Task: estimate the DFT-r2SCAN result for monoclinic Na2O6RhSc2 (C2/m, No. 12).
Answer: calculated band gap 0.32 eV

Task: estimate the r2SCAN + spin-orbit coupling result for CsMgAlF6 (Imma).
Answer: valence spin splitting 0.00 meV, valence spin splitting coefficient α 0.00 eV Å, conduction spin splitting 0.00 meV and conduction spin splitting coefficient α 0.00 eV Å

Q: What does r2SCAN+U give for NaSrCeBr6 (P-31c)?
A: The quadrupole coupling size (Sr) is 3.27 MHz, the highest NQR line (Sr) is 0.544 MHz, the field gradient Vzz (Br) is 8.89 ×10²¹ V/m², the field gradient's asymmetry (Br) is 0.92, the quadrupole coupling size (Br) is 66.4 MHz and the highest NQR line (Br) is 37.5 MHz.

Q: What does r2SCAN+rVV10 give for cubic LaPdSb (F-43m, No. 216)?
A: The electrons per atom (filled shells, La 5d) is 2.2, the band centre from the valence band top (filled shells, La 5d) is -2.43 eV, the electrons per atom (filled shells, La 4f) is 0.2, the band centre from the valence band top (filled shells, La 4f) is -2.37 eV, the electrons per atom (filled shells, Pd 4d) is 9.2 and the band centre from the valence band top (filled shells, Pd 4d) is -3.22 eV.